Calculated properties

[DFT-r2SCAN] LaZnSi (I41md): lattice constant a = 4.289 Å, unit cell dimension c = 14.67 Å, crystallographic density Dx = 5.719 g/cc, ⟨dNN⟩ = 2.710 Å
[r2SCAN50+SOC] calcium metasilicate (Imma): calculated energy band gap = 9.86 eV
[r2SCAN+D3(BJ)] CdAl4P4Se (R3m): mh* (harmonic average over directions) = 0.477 mₑ
[DFT (LDA)] SiSn (Imm2), ε_[001] = -3%, uniaxial: calculated energy band gap = 0.00 eV